DFT results

YNbSe4 in I41/a, No. 88
functional: HSE06
volume: 26.2 Å^3/atom